First-principles data

| formula | theory | remark | C-Si distance in the transition state (breaking bond) [Å] | magnitude of the transition state's imaginary frequency (rigid slab) [cm-1] | net Bader charge on the adsorbate in the transition state [e] | zero-point correction to the forward barrier [eV] |
|---|---|---|---|---|---|---|
| bond scission of adsorbed SiBrCH3 that gives CH3* and SiBr* on the Si-terminated (10-12) surface of NbSi2 | rev-vdW-DF2 | - | 2.23 | 246 | -0.38 | -0.04 |
| reaction SiI2CH2CHCH2* → CH2CHCH2* + SiI2* on Si-terminated MnP-type RhSi(011) (axes b < a < c) | rev-vdW-DF2 | the barrier may be far too high, as the path may not begin at the reactant's lowest pose | 2.69 | 79 | -0.18 | -0.01 |
| the reaction SiC* → C* + Si* on Ir(111) | rev-vdW-DF2 | - | 2.35 | 147 | 0.35 | -0.01 |
| bond scission of adsorbed SiCl2CH3 that gives CH3* and SiCl2* on the Si-terminated (111) surface of NiSi2 | rev-vdW-DF2 | - | 2.20 | 300 | -0.25 | -0.05 |
| decomposition of surface-bound SiF3CH3 to CH3* and SiF3* on Ru/Si-terminated CsCl-type RuSi (110) | rev-vdW-DF2 | DFT didn't follow the whole path | 1.95 | 119 | -0.19 | -0.03 |
| elementary step SiCH3* + * → CH3* + Si* on Co(0001) | rev-vdW-DF2 | - | 2.28 | 148 | 0.15 | -0.07 |
| the reaction SiF3CH3* → CH3* + SiF3* on Ru(0001) | rev-vdW-DF2 | - | 2.00 | 150 | -0.26 | -0.06 |
| SiHCH2CHCH2* → CH2CHCH2* + SiH* over the Si-terminated (011) facet of IrSi (b < a < c) | rev-vdW-DF2 | - | 2.57 | 110 | 0.29 | -0.04 |
| SiClCH3(ads) → CH3(ads) + SiCl(ads) on Si-terminated t-MoSi2(112) | rev-vdW-DF2 | - | 2.14 | 164 | -0.32 | -0.05 |
| EtCp–SiH bond cleavage in adsorbed cyclo[C(CH2CH3)(SiH)CHCHCHCH] on Si-terminated CoSi2(111) (both fragments adsorbed) | rev-vdW-DF2 | the barrier may be too low, as DFT didn't follow the whole path | 2.57 | 105 | -0.26 | -0.03 |